{"formula": "Na5Cd12In12", "sg": "I-43m", "xc": "r²SCAN", "energy above the convex hull of competing phases [meV atom⁻¹]": 20, "electronic density of states at the Fermi level N(E_F) [per eV per atom]": 0.17}
{"formula": "Q-phase sodium niobium oxide", "xc": "r²SCAN", "mass density [g/cm^3]": 4.58, "energy above the convex hull of competing phases [meV atom⁻¹]": -49, "crystal binding energy relative to isolated atoms [eV atom⁻¹]": 5.95, "experiment": "NaNbO3 (orthorhombic, Pbcm): density 4.55 g/cm³"}